Ti3O5 (space group C2/m) / RPBE//rev-vdW-DF2 (remark: not checked against measurements) / harmonic enthalpy of formation at 298 K (from solid Ti and O2 gas at 1 bar): -2.751 eV/atom
gaseous In(OH2)⁻, triplet, in loosely held pieces, anion of: aquaindium / ωB97X-D3(BJ) / harmonic wavenumber (mode 1 of 6 in ascending order): 87 cm-1 / harmonic wavenumber (mode 2 of 6 in ascending order): 100 cm-1 / harmonic wavenumber (mode 3 of 6 in ascending order): 294 cm-1 / harmonic wavenumber (mode 4 of 6 in ascending order): 1638 cm-1 / harmonic wavenumber (mode 5 of 6 in ascending order): 3734 cm-1 / harmonic wavenumber (mode 6 of 6 in ascending order): 3774 cm-1
isolated neutral O–Tl diatomic system, lowest electronic state found, head-on collision, by centre-of-mass energy / scalar-relativistic LDA (remark: not checked against measurements; lacks spin-orbit coupling, which matters here) / distance of closest approach (at 1 eV): 1.485 Å / distance of closest approach (at 3 eV): 1.436 Å / distance of closest approach (at 10 eV): 1.324 Å / distance of closest approach (at 30 eV): 1.160 Å / distance of closest approach (at 100 eV): 0.931 Å / distance of closest approach (at 300 eV): 0.713 Å
gas-phase dissociative ionization e⁻ + SnH3(tBu) → SnH2(tBu) + H⁺ + 2 e⁻ / r2SCAN-D4//ωB97X-D3(BJ) (remark: not checked against measurements) / thermochemical threshold energy at 0 K: 16.68 eV
F⁻ + Si(CF₃)F⁺ ion-pair channel of gas-phase Si(CF₃)F₂ under electron impact / r2SCAN-D4//ωB97X-D3(BJ) (remark: not checked against measurements) / thermochemical threshold energy at 0 K: 11.45 eV
palladium monosilicide (PdSi) (space group Pnma, #62), off-center O on Pd's site / DFT-r2SCAN / relaxation volume (192-site supercell): -1.3 Å³ / distance from the defect atom to the nearest Si atom: 1.75 Å / displacement of the O defect atom from the center of its site: 1.30 Å / Bader charge of the O defect atom: -1.77 e
the gas-phase dissociation C2F5COF⁻ → CF3CFCFO⁻ + F, parent molecule: pentafluoropropionyl fluoride / ωB97M-V//ωB97X-D3(BJ) (remark: not checked against measurements) / dissociation energy at 0 K: 2.22 eV
amorphous Si3N4 with 4.3 NH2 and 4.3 NH per nm², reaction [C8H17O3P]H* + RuO4 → [C8H17O3P]ORuO2(OH)* at a full inhibitor layer of octylphosphonic acid (bound by OctPO3H2 + NH2* → PC8H18O3* + NH3; 4.3 per nm²), 1.16 nm² cell / HSE06-D3(BJ)//r2SCAN+rVV10 (remark: not checked against measurements; its edge-sharing tetrahedra may be unusually reactive; its electronic state is in doubt; one patch of a glass that a learned potential made; the slab has a lower form) / transition-state energy (relative to the separated reactants): 0.50 eV / activation barrier (from the adsorbed state): 0.89 eV